Computed values

Q: What does optB88-vdW//r²SCAN+rVV10 give for pyrrole adsorbed on bare Cu(111) slab (0.88 nm² supercell) (remark: not checked against measurements)?
A: The adsorption energy for molecular (undissociated) adsorption, negative if favorable is -0.70 eV.

Q: What does ωB97M-V//r²SCAN+rVV10 give for tetrakis(tert-butoxo)hafnium adsorbed on a full inhibitor layer of bis(dimethylamino)dimethylsilane (bound by SiMe2(NMe2)2 + H* → SiC4H12N* + C2H7N; 1.7 per nm²) on amorphous HfO2 with 6.7 OH per nm² (1.19 nm² cell) (remark: not checked against measurements; crowded by its periodic images; one patch of a glass that a learned potential made)?
A: The adsorption energy for molecular (undissociated) adsorption, negative if favorable is -1.37 eV.

Task: estimate the optB88-vdW//r²SCAN+rVV10 result for tetrakis(ethylmethylamido)hafnium adsorbed on bare amorphous Al<sub>2</sub>O<sub>3</sub> substrate (1.11 nm² supercell) (remark: not checked against measurements; crowded by its periodic images; includes a rearrangement of the surface; one patch of a glass that a learned potential made).
Answer: adsorption energy for molecular (undissociated) adsorption, negative if favorable -4.58 eV

Q: What does ωB97M-V//r²SCAN+rVV10 give for 1-octanethiol adsorbed on methylated amorphous SiO<sub>2</sub> with 2.8 Si-CH<sub>3</sub>/nm² and 1.4 OH/nm² (model of SiOCH) (2.90 nm² supercell) (remark: not checked against measurements; one patch of a glass that a learned potential made; the slab may have a lower form)?
A: The adsorption energy for molecular (undissociated) adsorption, negative if favorable is -0.92 eV.